Calculated properties

Compound & System & Theory & Remark & avg. effective CN of Si & Average bond length around silicon [Å] & Average Bader charge of Si [e] & Change in bond vectors far from the dopant atoms (mean) [Å] \\
\hline
a free-standing (001) film of 6 cation layers cut from monoclinic (P21/c) HfO2 & 2×1 cell, bare, doped with 1 Si for Hf per 53 Å² cell, dopants in the second cation layer & r2SCAN+rVV10 & not checked against measurements & 4.9 & 1.752 & 3.22 & 0.05 \\